(C$_{6}$H$_{12}$N$_{10}$)Cl$_{2}$ (P-1) by r2SCAN+rVV10 → energy offset between the first and second valence bands 0.59 eV
C$_{19}$H$_{14}$O$_{2}$S$_{3}$ (P-1) by r2SCAN+rVV10 → energy offset between the first and second valence bands 0.14 eV
K3NaP2O7 (C2221) by r2SCAN meta-GGA → energy offset between the first and second valence bands 0.00 eV
Ag$_{2}$InAlSe$_{4}$ (I-4) by r2SCAN+rVV10 → energy offset between the first and second valence bands 0.11 eV
Y3AsS6 (Cmc21) by r2SCAN meta-GGA → energy offset between the first and second valence bands 0.22 eV
AuAlAt$_{4}$ (I-4) by r2SCAN+rVV10 → energy offset between the first and second valence bands 0.00 eV
MgHg$_{3}$Te$_{4}$ (Pmn2$_{1}$) by r2SCAN+rVV10 → energy offset between the first and second valence bands 0.00 eV
C$_{12}$H$_{8}$N$_{2}$O$_{6}$S (Pmn2$_{1}$) by r2SCAN+rVV10 → energy offset between the first and second valence bands 0.00 eV
B$_{3}$N$_{3}$H$_{3}$Br$_{3}$ (Pnma) by r2SCAN+rVV10 → energy offset between the first and second valence bands 0.00 eV
Li$_{2}$BaSbH (Cmcm) by r2SCAN meta-GGA → energy offset between the first and second valence bands 0.27 eV
Rb$_{2}$SiOSe$_{2}$ (C2/m) by r2SCAN+rVV10 → energy offset between the first and second valence bands 0.01 eV
C18H14F4N2O2 (P-1) by r2SCAN+rVV10 → energy offset between the first and second valence bands 0.87 eV